According to learned potential, on a structure that it relaxed and DFT didn't, the (0001) surface plane of Au<sub>17</sub>Pt<sub>27</sub>ZrB<sub>6</sub> (P3m1, No. 156) (slab: large) has a CH<sub>3</sub> adsorption energy from a machine learning potential (structure relaxed with that potential, not DFT) of 0.94 eV.